Calculated properties

formula	space group	system	theory	remark	highest Γ-point phonon frequency [cm⁻¹]
CdZnSSe	P3m1, #156	(0001)-plane biaxial strain: -2.25%, cell clamped out of plane	DFT (LDA)	without LO-TO splitting	308
ordered Mg0.5Hg0.5F2	Cmmm, #65	-	DFT-PBE	without LO-TO splitting	456